Calculated properties

## germanium (Ge) (P4₃2₁2), substitutional Bi impurity (site 1 of 2), 1 in every 48 substituted
r2SCAN meta-GGA results
a: 5.997 Å
lattice parameter c: 7.093 Å
average bond length at the dopant site (4 nearest neighbors): 2.758 Å
volumetric strain based on volume per atom: 1.696 %